Boltzmann equation in r²SCAN, with Mg's mass set to 3 predicts that Li$_{4}$Sr$_{2}$MgSi$_{2}$N$_{6}$ (C2/m) (temperature: 300, mass of: Mg, mass: 3.0) has a r2SCAN Boltzmann-transport lattice thermal conductivity κ$_{lat}$ at 300 K, averaged over x, y and z, with the mass of one element artificially changed of 2.83 W/(m·K), a r2SCAN Boltzmann-transport lattice thermal conductivity κ$_{l}$ along the best-conducting direction at 300 K after mass substitution on one element of 3.54 W/(m·K), a lattice thermal conductivity along the least conductive direction at 300 K (BTE, r2SCAN, one element's atomic mass modified) of 2.27 W/(m·K), a r2SCAN-BTE phonon thermal conductivity anisotropy factor (highest/lowest direction) at 300 K after changing the atomic mass of one element of 1.56, a direction-averaged κ$_{L}$ at 300 K without isotope scattering (r2SCAN phonon BTE, modified atomic mass for one element) of 2.84 W/(m·K) and a mean phonon Γ/ω at 300 K (r2SCAN BTE, atomic mass of one species altered) of 4.60 %.